First-principles data

* MgRu2Al3 (P4/mmm): MACE-MPA-0 (machine-learned potential) V/N 15.1 Å³ per atom
* GeScSbSe (No. 156): r2SCAN+D3(BJ) electron band mass 1.29 m₀